## free-standing (001) nanosheet of β-Ga₂O₃ (C2/m) containing 6 layers of cations, indexed using lattice parameters 12.2, 3.0 and 5.8 Å, 2×1 simulation cell, 4 H₂O per 37 Å² added to each of the two surfaces
r2SCAN+rVV10 results
remark: not checked against measurements
energy relative to the bulk β (C2/m) phase and free H2O at 0 K: -162.3 meV per cation